| Crystal | Space group | Case | Theory | Remark | Result |
|---|---|---|---|---|---|
| HBO2 | P21/c | holes | HSE06 + SOC | The holes are so heavy that they may hop rather than move in bands, which the calculation assumes | highest power factor over relaxation time (300 K) 7.3 ×10¹⁰ W/(m K² s); highest power factor over relaxation time (600 K) 7.3 ×10¹⁰ W/(m K² s); highest power factor over relaxation time (900 K) 7.4 ×10¹⁰ W/(m K² s) |
| P2S7 | P-1 | holes | HSE06 + SOC | - | highest power factor over relaxation time (900 K) 18 ×10¹⁰ W/(m K² s) |
| trigonal Bi4SiSe7 | P-3m1, no. 164 | conduction-band electrons | r²SCAN + SOC | The undoped crystal's own electrons and holes change the coefficient by 10 μV/K or more up to 10¹⁸ per cm³ at 300 K, up to 10¹⁹ at 600 K and up to 10²⁰ at 900 K, and the second set's often at heavier doping and lower temperature too. Those values hang on the gap, and on giving electrons and holes the same relaxation time. r2SCAN usually makes a gap too narrow. HSE06 gives these bands a gap of 0.22 eV | highest power factor over relaxation time (with a coefficient of at least 100 microvolt per K, 600 K) 5.4 ×10¹⁰ W/(m K² s); highest power factor over relaxation time (with a coefficient of at least 100 microvolt per K, 900 K) 11 ×10¹⁰ W/(m K² s) |
| triclinic BaH2SiP4O14 | P-1, no. 2 | positive charge carriers (holes) | HSE06 + SOC | The holes are so heavy that they may hop rather than move in bands, which the calculation assumes | highest power factor over relaxation time (600 K) 11 ×10¹⁰ W/(m K² s) |
| hexagonal Ba2Zn2Sb2O | P63/mmc, no. 194 | positive charge carriers (holes) | HSE06 + SOC | - | highest power factor over relaxation time (with a coefficient of at least 100 microvolt per K, 300 K) 1.9 ×10¹⁰ W/(m K² s); highest power factor over relaxation time (with a coefficient of at least 100 microvolt per K, 600 K) 8.5 ×10¹⁰ W/(m K² s) |
| trigonal Mo3Te2Se2S2 | P3m1, no. 156 | conduction-band electrons | HSE06 + SOC | - | highest power factor over relaxation time (300 K) 0.73 ×10¹⁰ W/(m K² s); highest power factor over relaxation time (600 K) 1.9 ×10¹⁰ W/(m K² s); highest power factor over relaxation time (900 K) 2.5 ×10¹⁰ W/(m K² s) |
| hexagonal Sr3(BO3)P | P63/mmc, no. 194 | positive charge carriers (holes) | r²SCAN + SOC | - | highest power factor over relaxation time (900 K) 56 ×10¹⁰ W/(m K² s) |
| 51R-SiC | R3m | electrons | r²SCAN + SOC | - | highest power factor over relaxation time (with a coefficient of at least 100 microvolt per K, 300 K) 4.7 ×10¹⁰ W/(m K² s); highest power factor over relaxation time (with a coefficient of at least 100 microvolt per K, 600 K) 9.8 ×10¹⁰ W/(m K² s) |